DFT results

Compound & Space group & System & Method & Remark & Result \\
\hline
gas-phase dissociative electron attachment e⁻ + SnCl3(NEtMe) → SnCl3⁻ + NEtMe & - & - & B2GP-PLYP-D3(BJ)//ωB97X-D3(BJ) & not checked against measurements & thermochemical threshold at 0 K -1.58 eV \\
AlH$_{2}$Cl(a) → AlHCl(a) + H(a) on the Cu(111) facet & - & - & harmonic transition-state theory on rev-vdW-DF2 & this method missed its lab check on barriers & log10 k$_{fwd}$ (s⁻¹) at 200 °C 12.8; log10 k$_{fwd}$ (s⁻¹) at 300 °C 12.8; log10 k$_{fwd}$ (s⁻¹) at 400 °C 12.8; common logarithm of the rate constant of the back reaction in s⁻¹ per site, at 300 °C and unit coverages 11.6; log10 of the reaction probability per incident gas molecule at 300 °C 0.0 \\
dissociation of [In(OH)$_{2}$(H$_{2}$O)$_{4}$]⁺ into [In(OH)$_{3}$(H$_{2}$O)$_{3}$] and H⁺ in aqueous solution & - & - & DLPNO-CCSD(T)/CBS//B3LYP-D4 plus ωB97M-V/SMD solvation with no outer waters and a literature proton hydration energy & the same calculation in ωB97M-V/SMD missed its lab check; the method's mean absolute error on like measurements is 4.4 log units & pKa (25 °C) 7.8 \\
hydrogenated amorphous silicon nitride (a-SiN:H, 20 at.% H, Si$_{44}$N$_{62}$H$_{26}$ supercell) & - & reaction Si-N + CH3OH → Si-OCH3 + H-N of one molecule with one Si-N bond, bond selected as typical, Si–N distance 1.76 Å, first shell of 4 N for the attacked Si and 3 Si for the leaving N, Si–N–Si angles involving the bond 120°, 122° & transition-state theory on r2SCAN+rVV10 & not checked against measurements; the glass is a bond-switching model; other bonds change too; the highest of 2 saddles; rough, as the saddle's unstable mode wasn't resolved; the attacked bond doesn't fully break; a higher saddle may lie on the way; no tunnelling or back reaction & log10 prefactor (s⁻¹, incl. ZPE term, 25 °C) 12.9; common logarithm of the rate constant in s⁻¹ at T = 400 °C, given a molecule neighboring the bond -7.2; log10 prefactor (s⁻¹, incl. ZPE term, 400 °C) 12.7; common logarithm of the rate constant in s⁻¹ at T = 900 °C, given a molecule neighboring the bond 1.2; log10 prefactor (s⁻¹, incl. ZPE term, 900 °C) 12.6 \\
C14 WBe$_{2}$ & #194 & after r2SCAN structural relaxation & HSE06 & - & (ρ₀λ)_a, constant mean free path 24.1 ×10⁻¹⁶ Ω m²; c-axis ρ₀λ figure of merit in the constant-mean-free-path approximation 14.9 ×10⁻¹⁶ Ω m²; product of bulk resistivity and electron mean free path ρ$_{0λ}$ (constant λ, conductivity averaged over directions) 20.0 ×10⁻¹⁶ Ω m² \\
surface reaction AlH$_{2}$(Me-amd)(ads) → AlH$_{2}$(ads) + Me-amd(ads) on Al/Ni-terminated NiAl(110) & - & Me-amd: N,N'-dimethylacetamidinate & rev-vdW-DF2 & this method missed its lab check & activation barrier relative to the adsorbed reactant 0.67 eV; transition-state energy referenced to the vapor-phase reactant -1.48 eV \\
cubic ZnSe & #216 & perfect 0° (screw) dislocation, slip vector 1/2⟨110⟩, dislocation line ∥ ⟨110⟩, minimum-energy core of those found, 20 Å between the two cores of the dipole & r2SCAN & not checked against measurements & min. core bond angle 86 degrees; max. bond angle in the core region 135 degrees; minimum Voronoi atomic volume deviation from the bulk value in the core region -2.4 %; maximum Voronoi volumetric strain of an atom in the core, relative to bulk 11.8 % \\
RhSi & Pnma & jump of one host Si atom into a neighboring Si vacancy, 2.66 Å jump with fractional vector -0.37, -0.5, 0.11 & r2SCAN & not checked against measurements & activation barrier for the jump 1.19 eV \\
dissociation of adsorbed SiO into adsorbed O and Si on Ir(211) & - & - & rev-vdW-DF2 & the saddle has no imaginary mode on a rigid slab & length of the breaking O-Si bond in the transition state 2.80 Å; Q$_{ads}$^TS (Bader, net) 0.15 e; zero-point energy contribution to the forward activation barrier -0.03 eV \\
gas-phase protolysis Ru(EtCp)(dmpd) + HCl → Ru(dmpd)Cl + EtCpH & - & EtCpH: 1-ethylcyclopentadiene, dmpd: 2,4-dimethylpentadienyl & ωB97M-V//ωB97X-D3(BJ) & - & Eckart tunneling correction factor for the highest transition state at 100 °C 1; Eckart tunneling correction factor for the highest transition state at 200 °C 1; Eckart tunneling correction factor for the highest transition state at 300 °C 1; Eckart tunneling correction factor for the highest transition state at 400 °C 1 \\
Mo(N(CH$_{3}$)$_{2}$)4 adsorbed on a (110)-oriented, silicon-terminated Mo$_{3}$Si substrate & - & - & r2SCAN+rVV10//rev-vdW-DF2 & the same calculation in rev-vdW-DF2 missed its lab check on binding energies; an adsorbed state has a lower form, perhaps behind a barrier & ΔG$_{ads}$ (harmonic approximation, 200 °C, 10 Pa) 0.02 eV; ΔG$_{ads}$ (harmonic approximation, 300 °C, 10 Pa) 0.30 eV; ΔG$_{ads}$ (harmonic approximation, 400 °C, 10 Pa) 0.57 eV \\
4H-SiC & - & Y-for-C substitution, 4H structure, yttrium relaxes away from the quasi-cubic carbon site to resemble an interstitial next to a vacancy, net charge +3, 1 × 10^20 defects/cm^3, ignoring scattering by free carriers, mean over all directions & r2SCAN + T-matrix and Boltzmann transport & this method missed its lab check on dopants that give free carriers; the defect's scattering is probably a little low & phonon thermal conductivity at 300 K with defect-induced force-constant changes but no mass difference 178 W/m-K \\